Relaxed structures from a DFT study of an ordered monolayer of the sulfonic acid C4H10O3S (R-SO3H → RSO3* + H*, R = butyl, H* on a surface anion) on bare α-Al2O3(1-102)

They can include metastable forms, forms that only their symmetry keeps from distorting, and reference structures, such as a clean host or a free molecule. Many lattices were held, and may come from another functional. Learned potentials proposed many of the starting structures, and made any amorphous part.

A slab (12 Al, 4 C, 10 H, 21 O and 1 S atoms), relaxed in rev-vdW-DF2 with the first 10 atoms held:
48
Lattice="4.1846 -2.2544 0 2.4292 4.5089 0 0 0 36" pbc="T T F"
O 1.942 0.214 1
O 2.412 2.869 1
Al 1.066 1.7 1.405
Al 4.136 2.955 1.405
O 3.613 -1.349 1.92
O 4.373 1.151 1.92
Al 2.884 0.315 2.686
Al 6.163 1.457 2.686
O 1.775 1.754 3.135
O 3.791 3.577 3.135
O 3.474 -0.101 4.425
O 5.488 1.717 4.43
Al 5.283 -0.201 4.82
Al 4.412 3.181 4.817
O 1.231 0.346 5.536
O 2.912 2.349 5.549
Al 3.031 0.645 6.257
Al 2.169 4.015 6.258
O 2.841 -1.283 6.597
O 4.846 0.536 6.63
O 2.334 0.881 7.978
O 2.763 3.644 7.957
Al 2.144 -1.011 8.29
Al 5.437 0.099 8.371
O 4.671 1.826 9.065
O 3.901 -0.709 9.151
Al 3.163 1.018 9.798
Al 6.431 2.011 9.805
O 2.133 2.451 10.029
O 1.655 -0.171 10.21
H 1.843 -0.679 11.029
O 3.82 0.93 11.574
O 5.869 2.331 11.603
S 4.754 1.734 12.415
H 1.623 1.985 12.906
O 4.106 2.801 13.154
C 5.408 0.536 13.544
H 3.475 -0.357 13.942
H 2.065 3.277 14.056
C 4.33 0.049 14.508
H 1.085 0.383 14.844
H 3.951 0.9 15.101
C 0.697 1.225 15.446
H 5.366 2.598 15.889
H 1.563 1.628 16.004
C 3.819 -1.525 16.427
H 3.473 -0.708 17.081
H 2.452 4.433 17.071

A slab (12 Al, 4 C, 10 H, 21 O and 1 S atoms), relaxed in rev-vdW-DF2 with the first 10 atoms held:
48
Lattice="4.1846 -2.2544 0 2.4292 4.5089 0 0 0 36" pbc="T T F"
O 1.942 0.214 1
O 2.412 2.869 1
Al 1.066 1.7 1.405
Al 4.136 2.955 1.405
O 3.613 -1.349 1.92
O 4.373 1.151 1.92
Al 2.884 0.315 2.686
Al 6.163 1.457 2.686
O 1.775 1.754 3.135
O 3.791 3.577 3.135
O 3.472 -0.106 4.43
O 5.49 1.722 4.425
Al 5.287 -0.199 4.817
Al 4.41 3.177 4.82
O 1.23 0.345 5.547
O 2.911 2.348 5.536
Al 3.032 0.64 6.256
Al 2.171 4.017 6.257
O 2.835 -1.292 6.629
O 4.85 0.543 6.597
O 2.394 0.931 7.954
O 2.748 3.567 7.977
Al 1.279 2.365 8.289
Al 2.142 -1.038 8.368
O 4.007 -0.732 9.067
O 4.734 1.748 9.156
Al 3.189 0.847 9.801
Al 2.403 4.333 9.817
O 1.741 -0.25 10.028
O 2.213 2.414 10.196
H 1.529 2.295 10.891
O 3.746 -1.976 11.622
O 3.841 0.487 11.571
S 3.512 -0.733 12.412
O 2.228 -0.715 13.065
H 1.559 1.658 13.143
C 4.775 -0.636 13.665
H 4.495 1.491 13.953
H 0.548 0.664 14.21
C 4.558 0.576 14.566
H 2.47 3.069 15.042
H 3.594 0.476 15.096
C 5.695 0.719 15.583
H 5.38 2.849 15.922
H 1.589 2.048 16.184
C 5.487 1.92 16.506
H 4.57 1.803 17.107
H 6.331 2.048 17.201

A slab (12 Al, 4 C, 10 H, 21 O and 1 S atoms), relaxed in rev-vdW-DF2 with the first 10 atoms held:
48
Lattice="4.1846 -2.2544 0 2.4292 4.5089 0 0 0 36" pbc="T T F"
O 1.942 0.214 1
O 2.412 2.869 1
Al 1.066 1.7 1.405
Al 4.136 2.955 1.405
O 3.613 -1.349 1.92
O 4.373 1.151 1.92
Al 2.884 0.315 2.686
Al 6.163 1.457 2.686
O 1.775 1.754 3.135
O 3.791 3.577 3.135
O 3.472 -0.106 4.429
O 5.491 1.722 4.425
Al 5.287 -0.199 4.817
Al 4.411 3.177 4.82
O 1.231 0.345 5.547
O 2.912 2.349 5.536
Al 3.032 0.641 6.256
Al 2.172 4.017 6.258
O 2.835 -1.291 6.629
O 4.851 0.543 6.597
O 2.395 0.932 7.953
O 2.748 3.567 7.978
Al 1.28 2.365 8.289
Al 2.144 -1.034 8.368
O 4.007 -0.731 9.068
O 4.736 1.749 9.155
Al 3.194 0.851 9.802
Al 2.402 4.332 9.818
O 1.741 -0.243 10.028
O 2.217 2.414 10.201
H 1.541 2.293 10.904
O 3.704 -1.982 11.615
O 3.855 0.475 11.579
S 3.43 -0.738 12.387
O 2.101 -0.687 12.937
H 1.4 1.48 13.345
C 4.569 -0.684 13.757
H 4.434 0.329 14.176
H 2.582 4.004 14.267
C 4.272 -1.783 14.773
H 3.241 -1.669 15.151
H 2.106 0.485 15.536
C 1.077 0.504 15.94
H 3.428 2.878 16.362
H 0.975 1.458 16.488
C 3.306 3.837 16.894
H 2.292 3.847 17.329
H 1.599 -0.651 17.725

A slab (36 Al, 8 C, 20 H, 60 O and 2 S atoms), relaxed in rev-vdW-DF2 with the first 30 atoms held:
126
Lattice="12.5537 -6.7633 0 2.4292 4.5089 0 0 0 36" pbc="T T F"
O 10.311 -4.295 1
O 6.126 -2.041 1
O 10.781 -1.64 1
O 1.942 0.214 1
O 6.597 0.615 1
O 2.412 2.869 1
Al 9.435 -2.809 1.405
Al 12.505 -1.554 1.405
Al 5.251 -0.554 1.405
Al 8.32 0.701 1.405
Al 1.066 1.7 1.405
Al 4.136 2.955 1.405
O 11.982 -5.858 1.92
O 7.798 -3.603 1.92
O 12.742 -3.358 1.92
O 3.613 -1.349 1.92
O 8.558 -1.104 1.92
O 4.373 1.151 1.92
Al 11.253 -4.194 2.686
Al 14.532 -3.052 2.686
Al 7.069 -1.94 2.686
Al 10.348 -0.797 2.686
Al 2.884 0.315 2.686
Al 6.163 1.457 2.686
O 10.144 -2.755 3.135
O 12.16 -0.932 3.135
O 5.96 -0.501 3.135
O 7.975 1.322 3.135
O 1.775 1.754 3.135
O 3.791 3.577 3.135
O 11.839 -4.617 4.433
O 13.849 -2.792 4.429
O 7.655 -2.358 4.43
O 9.675 -0.529 4.431
O 3.479 -0.106 4.427
O 5.497 1.719 4.424
Al 9.465 -2.45 4.816
Al 12.769 -1.333 4.819
Al 5.294 -0.192 4.818
Al 8.597 0.934 4.822
Al 1.106 2.041 4.818
Al 4.416 3.172 4.819
O 9.595 -4.163 5.544
O 11.274 -2.159 5.544
O 7.105 0.101 5.546
O 1.229 0.335 5.527
O 2.911 2.34 5.52
O 5.423 -1.904 5.554
Al 11.408 -3.878 6.238
Al 3.044 0.636 6.24
Al 2.164 4.008 6.232
Al 7.205 -1.601 6.276
Al 10.531 -0.479 6.258
Al 6.367 1.763 6.274
O 11.191 -5.804 6.627
O 13.217 -3.985 6.624
O 9.027 -1.701 6.598
O 2.852 -1.293 6.617
O 4.864 0.547 6.606
O 7.032 -3.528 6.655
O 10.716 -3.578 7.924
O 2.399 0.905 7.924
O 2.777 3.591 7.905
O 6.58 -1.308 7.985
O 11.103 -0.937 7.994
O 6.949 1.338 8.003
Al 9.604 -2.11 8.286
Al 5.46 0.142 8.324
Al 1.317 2.31 8.341
Al 10.476 -5.571 8.351
Al 6.336 -3.241 8.408
Al 2.19 -1.011 8.361
O 12.331 -5.266 9.095
O 8.201 -2.957 9.15
O 13.061 -2.751 9.126
O 3.997 -0.69 9.095
O 8.928 -0.485 9.142
O 4.748 1.783 9.153
Al 11.519 -3.659 9.61
Al 2.418 4.213 9.637
Al 3.143 0.957 9.84
Al 6.584 2.128 9.844
Al 7.394 -1.357 9.893
Al 10.755 -0.176 9.852
O 1.709 -0.208 10.036
O 10.116 -4.739 10.066
O 5.934 -2.453 10.097
O 2.166 2.459 10.079
O 10.629 -2.151 10.198
O 6.388 0.209 10.22
H 9.984 -2.414 10.89
H 5.706 0.091 10.921
O 3.675 -1.926 11.637
O 8.187 -1.372 11.633
O 10.14 0.146 11.592
O 3.848 0.529 11.582
H 11.94 -6.373 11.976
H 3.68 3.353 12.087
H 12.223 -3.845 12.197
H 1.649 1.453 12.247
S 3.505 -0.673 12.441
S 9.224 -0.655 12.47
H 10.641 -4.428 12.809
H 7.814 1.186 12.756
C 12.259 -5.896 12.931
C 1.765 -0.612 12.89
C 11.727 -4.467 12.972
C 1.232 0.814 13.043
O 9.928 -1.596 13.306
C 8.37 0.545 13.46
O 4.305 -0.666 13.64
H 14.21 -1.995 13.721
H 4.147 3.311 13.823
H 11.947 -3.98 13.935
H 6.751 -3.365 13.912
H 6.689 -0.703 14.006
H 1.552 1.241 14.01
C 7.489 -0.133 14.508
H 6.259 1.607 14.886
H 8.101 -0.85 15.083
C 6.859 0.884 15.464
H 7.66 1.472 15.949
H 5.151 -0.327 16.052
C 5.989 0.208 16.522
H 6.572 -0.521 17.11
H 5.573 0.945 17.225

A slab (36 Al, 8 C, 20 H, 60 O and 2 S atoms), relaxed in rev-vdW-DF2 with the first 30 atoms held:
126
Lattice="12.5537 -6.7633 0 2.4292 4.5089 0 0 0 36" pbc="T T F"
O 10.311 -4.295 1
O 6.126 -2.041 1
O 10.781 -1.64 1
O 1.942 0.214 1
O 6.597 0.615 1
O 2.412 2.869 1
Al 9.435 -2.809 1.405
Al 12.505 -1.554 1.405
Al 5.251 -0.554 1.405
Al 8.32 0.701 1.405
Al 1.066 1.7 1.405
Al 4.136 2.955 1.405
O 11.982 -5.858 1.92
O 7.798 -3.603 1.92
O 12.742 -3.358 1.92
O 3.613 -1.349 1.92
O 8.558 -1.104 1.92
O 4.373 1.151 1.92
Al 11.253 -4.194 2.686
Al 14.532 -3.052 2.686
Al 7.069 -1.94 2.686
Al 10.348 -0.797 2.686
Al 2.884 0.315 2.686
Al 6.163 1.457 2.686
O 10.144 -2.755 3.135
O 12.16 -0.932 3.135
O 5.96 -0.501 3.135
O 7.975 1.322 3.135
O 1.775 1.754 3.135
O 3.791 3.577 3.135
O 11.846 -4.616 4.426
O 13.862 -2.791 4.426
O 7.659 -2.358 4.435
O 9.668 -0.533 4.432
O 3.469 -0.108 4.431
O 5.491 1.722 4.427
Al 13.658 -4.709 4.817
Al 9.479 -2.461 4.82
Al 12.786 -1.334 4.82
Al 5.28 -0.196 4.815
Al 8.59 0.927 4.82
Al 4.406 3.178 4.82
O 9.602 -4.167 5.53
O 11.283 -2.163 5.525
O 5.413 -1.906 5.547
O 7.094 0.098 5.544
O 1.231 0.34 5.548
O 2.913 2.344 5.541
Al 11.41 -3.87 6.244
Al 7.231 -1.616 6.242
Al 10.539 -0.492 6.239
Al 3.014 0.639 6.267
Al 6.351 1.773 6.253
Al 2.172 4.011 6.269
O 11.226 -5.798 6.625
O 13.226 -3.973 6.603
O 7.015 -3.538 6.632
O 9.042 -1.72 6.631
O 2.834 -1.291 6.639
O 4.839 0.552 6.593
O 10.776 -3.6 7.934
O 6.54 -1.306 7.932
O 11.161 -0.897 7.913
O 2.375 0.918 7.971
O 6.923 1.321 7.994
O 2.75 3.567 7.99
Al 13.819 -4.391 8.315
Al 5.415 0.146 8.277
Al 10.574 -5.501 8.376
Al 6.307 -3.293 8.358
Al 9.698 -2.185 8.353
Al 2.125 -1.029 8.388
O 8.157 -2.986 9.104
O 13.126 -2.726 9.123
O 3.996 -0.732 9.078
O 8.88 -0.47 9.134
O 12.368 -5.199 9.159
O 4.73 1.739 9.163
Al 7.336 -1.365 9.628
Al 10.797 -0.268 9.642
Al 3.189 0.827 9.845
Al 6.59 2.084 9.837
Al 11.531 -3.519 9.877
Al 2.365 4.336 9.852
O 10.091 -4.685 10.075
O 5.951 -2.458 10.066
O 10.543 -2.023 10.066
O 1.71 -0.247 10.08
O 6.451 0.16 10.229
O 2.208 2.377 10.196
H 1.5 2.186 10.851
H 5.798 0.03 10.955
O 12.369 -3.625 11.608
O 14.323 -2.131 11.642
O 3.927 0.46 11.586
O 6.051 2.523 11.568
H 9.845 -5.157 11.999
H 10.072 0.101 12.063
H 8.118 -1.495 12.251
S 13.198 -2.693 12.467
H 10.384 -2.398 12.489
S 3.752 -0.783 12.45
H 1.624 0.166 12.803
C 12.186 -1.287 12.895
H 7.716 0.141 12.871
C 8.344 -0.747 13.038
C 9.829 -0.399 13.027
H 4.077 2.912 13.034
C 10.727 -1.63 13.201
C 2.162 -0.659 13.293
O 4.842 -0.892 13.385
H 10.291 -5.32 13.734
O 13.661 -3.37 13.652
H 10.049 0.36 13.8
H 8.037 -1.203 13.992
H 10.619 -2.04 14.219
C 2.292 -0.465 14.8
H 3.891 0.989 14.825
H 2.261 1.691 14.78
H 2.89 -1.289 15.229
H 1.268 -0.573 15.203
C 2.868 0.886 15.225
C 2.901 1.037 16.746
H 3.312 2.013 17.044
H 3.524 0.254 17.209
H 1.888 0.955 17.174

A slab (36 Al, 8 C, 20 H, 60 O and 2 S atoms), relaxed in rev-vdW-DF2 with the first 30 atoms held:
126
Lattice="-5.94 9.0178 0 -6.6137 -2.2544 0 0 0 36" pbc="T T F"
O -4.201 0.615 1
O -2.243 2.468 1
O -8.386 2.869 1
O -6.427 4.723 1
O -10.612 6.977 1
O -5.957 7.378 1
Al -5.548 -0.554 1.405
Al -2.478 0.701 1.405
Al -6.662 2.955 1.405
Al -3.119 3.955 1.405
Al -10.847 5.209 1.405
Al -7.303 6.209 1.405
O -7.185 -1.349 1.92
O -6.425 1.151 1.92
O -4.756 3.16 1.92
O -8.941 5.415 1.92
O -3.996 5.66 1.92
O -8.181 7.914 1.92
Al -7.914 0.315 2.686
Al -4.635 1.457 2.686
Al -8.82 3.712 2.686
Al -5.485 4.824 2.686
Al -9.669 7.078 2.686
Al -6.391 8.221 2.686
O -4.839 -0.501 3.135
O -2.823 1.323 3.135
O -9.023 1.754 3.135
O -7.008 3.577 3.135
O -11.192 5.831 3.135
O -6.594 6.263 3.135
O -7.325 -0.108 4.427
O -5.31 1.725 4.427
O -9.494 3.978 4.43
O -4.893 4.406 4.434
O -9.084 6.657 4.429
O -7.062 8.48 4.425
Al -5.514 -0.202 4.813
Al -2.199 0.917 4.819
Al -6.393 3.186 4.823
Al -3.076 4.313 4.826
Al -10.573 5.435 4.822
Al -7.268 6.563 4.815
O -3.705 0.092 5.528
O -7.885 2.347 5.531
O -2.95 2.595 5.538
O -7.136 4.857 5.54
O -5.457 6.861 5.543
O -11.326 7.11 5.549
Al -7.771 0.643 6.249
Al -4.443 1.766 6.232
Al -8.636 4.027 6.259
Al -5.319 5.149 6.253
Al -9.531 7.404 6.254
Al -6.191 8.518 6.267
O -5.948 0.543 6.596
O -1.336 0.957 6.625
O -5.528 3.222 6.638
O -3.507 5.052 6.629
O -9.723 5.487 6.637
O -7.714 7.313 6.597
O -8.401 0.911 7.945
O -3.832 1.296 7.934
O -8.027 3.619 7.94
O -6.009 5.468 7.936
O -4.222 -1.322 7.961
O -5.635 8.076 8.007
Al -5.367 0.077 8.28
Al -7.149 6.897 8.291
Al -1.982 1.232 8.369
Al -9.436 2.397 8.379
Al -6.265 3.473 8.367
Al -10.4 5.751 8.398
O -6.817 -0.718 9.096
O -6.026 1.764 9.138
O -4.37 3.809 9.081
O -8.546 6.032 9.126
O -1.878 -0.503 9.18
O -10.265 4.037 9.152
Al -4.186 2.065 9.576
Al -5.206 5.419 9.617
Al -7.663 0.943 9.852
Al -8.384 4.268 9.92
Al -9.365 7.624 9.859
Al -5.976 8.84 9.859
O -2.488 2.029 10.057
O -8.582 2.452 10.098
O -6.572 4.3 10.075
O -10.828 6.566 10.053
O -4.394 0.212 10.201
O -6.067 6.925 10.283
H -5.115 0.107 10.866
H -6.485 6.726 11.159
O -6.843 0.514 11.547
O -0.513 0.319 11.638
O -8.921 4.885 11.643
O -8.806 7.373 11.647
H -2.831 1.355 12.233
S -7.142 -0.677 12.443
S -8.51 6.107 12.399
H -9.023 1.584 12.504
O -7.112 6.097 12.801
C -2.203 1.754 13.042
H -4.688 2.959 13.044
C -2.56 3.197 13.39
H -4.191 5.429 13.376
H -10.599 6.076 13.417
O -6.222 -0.701 13.553
C -9.572 6.124 13.819
H -2.244 1.081 13.914
C -4.017 3.31 13.852
H -3.71 -0.77 14.105
H -8.498 1.317 14.181
C -4.377 4.748 14.224
H -9.347 5.184 14.35
H -5.437 4.848 14.495
H -4.195 2.639 14.713
C -9.357 7.359 14.685
H -8.286 7.456 14.942
H -3.767 5.094 15.076
H -11.247 7.082 15.687
C -10.2 7.294 15.962
H -4.601 0.413 16.147
H -9.853 6.452 16.589
C -4.194 -0.416 16.748
H -3.156 -0.164 17.019
H -4.779 -0.474 17.679
